Calculations on H2 adsorbed on a full inhibitor layer of bis(dimethylamino)dimethylsilane (bound by SiMe2(NMe2)2 + H* → SiC4H12N* + C2H7N; 2.1 per nm²) on amorphous SiO2 with 4.1 OH/nm² (supercell area of 1.45 nm²) with r2SCAN+rVV10 (remark: this method missed its lab check on layers' densities and losses; one patch of a glass that a learned potential made; the slab has a lower form) yield a molecular adsorption energy (negative if bound) of -0.07 eV.